monoclinic Sc3Al2InN6 [#12] / optB88-vdW (remark: doubtful: it includes the strain energy of another functional's geometry) / ΔH_mix relative to ScInN2 (C2/m) and ScAlN2 (C2/m) 50.27 meV per atom
monoclinic Sc3AlIn2N6 [#12] / vdW-DF-cx (remark: doubtful: it includes the strain energy of another functional's geometry) / ΔH_mix relative to ScInN2 (C2/m) and ScAlN2 (C2/m) 10.85 meV per atom